DFT results

Compound	Space group	Method	Result
ordered Ti2P0.5As0.5Bi	P2/m, #10	PET-OMat-S (machine-learned potential)	shear modulus (Hill average) 39.10 GPa; Young's modulus (Hill average) 102.6 GPa; Poisson's ratio (Hill average) 0.312; longitudinal speed of sound in a polycrystal 4.371 km/s; transverse speed of sound in a polycrystal 2.285 km/s; elastic Debye temperature 281.2 K
GeHf3O8	P2/m, #10	HSE06	calculated smallest direct gap 4.318 eV
Ge6SiC	R3m, #160	LDA	density of states within about 0.2 eV of the Fermi level 0.062 states/eV per atom
SrHfP2O8	P-3m1, #164	r²SCAN	formation energy -3.06 eV/atom
Sr4GeTeI2	P2/m	HISS	volume 38.9 Å³/atom
Mg3Ir2Ag	P4/mmm, #123	HSE06	formation energy -0.35 eV/atom
Ta4Mo3Pt	Pmmm, #47	r²SCAN	volume 16.6 Å³/atom
TaRuRh2	P4/mmm	HISS	density of states within about 0.2 eV of the Fermi level 0.398 states/eV per atom; mean Fermi velocity 7.371 10⁵ m/s